formula, case, functional, remark, result
free-standing (11-20)-cut membrane of corundum-structured Al₂O₃ (R-3c) comprising 6 cationic layers, "top and bottom surfaces each with 4 H₂O added per 36 Å², Miller indices of the 4.8 × 4.8 × 13.0 Å cell", r2SCAN+rVV10, not checked against measurements; some molecules are loosely bound and turn easily; sensitive to the arrangement of H, mean Bader charge of H2O bound to 1 cation (at the face with the lower vacuum level) -0.07 e
a free-standing (111) film of 3 cation layers cut from polar orthorhombic (Pca21) ZrO2, "polar axis c, with 4 H2O taken up on each face per 46 Å² cell", r2SCAN+rVV10, not checked against measurements, mean Bader charge of H2O bound to 1 cation (at the polarization's negative face) 0.00 e